At the HSE06 level, monoclinic Si$_{3}$CN$_{4}$ (space group Pm) shows a mean distance from C to its 4 nearest neighbours of 1.648 Å and a mean distance from Si to its 4 nearest neighbours of 1.836 Å.